interstitial Si near the interface of HfO2/SiO2 on Si(001) (2.2 Å into the amorphous SiO2 from interface 2, the first interface of SiO2 with HfO2, bonded to 4 O at charge +2, bonded to 2 O at charge 0) was studied in TASK (remark: one site in one model; shallow levels aren't counted; includes a wider rearrangement of the stack; the defect moves or rebonds away from this site; its depth differs with its charge), where its stable charge with the Fermi level at the VBM of Si equals 2 e and its stable charge with the Fermi level at the CBM of Si equals 0.00 e.